Compound	Symmetry	Case	Method	Remark	Result	experiment
HgTe	F-43m, cubic	+2.4% (001) biaxial strain	DFT-r2SCAN	-	calculated density 7.560 g/cm3; average nearest-neighbor distance ⟨d<sub>NN</sub>⟩ 2.863 Å; shortest Te nearest-neighbour distance 2.863 Å; largest Te–ligand distance in the first coordination shell 2.863 Å; strain perpendicular to the (001) plane -3.407 %	unstrained HgTe (zincblende, F-43m): density = 8.12 g/cm³ (300 K)
BaBi<sub>2</sub>S<sub>4</sub>	R-3m, rhombohedral	-	GAM	doubtful: it includes the strain energy of another functional's geometry	ΔE<sub>f</sub> -0.7 eV per atom	-